DFT results

## tetragonal EuMg2H6 (europium magnesium hydride) (space group P4/mmm, #123)
r2SCAN meta-GGA results
shear modulus: 27 GPa
E-modulus: 67 GPa

## monoclinic cobalt orthotellurate (space group C2/c, #15)
r2SCAN+U results
shear modulus: 56 GPa
E-modulus: 147 GPa

## monoclinic Bi2InSe4I (space group C2/m, #12)
r2SCAN+rVV10 results
shear modulus: 18 GPa
E-modulus: 46 GPa

## cubic Rb2SiCl6 (space group Fm-3m, #225)
r2SCAN+rVV10 results
shear modulus: 11 GPa
E-modulus: 27 GPa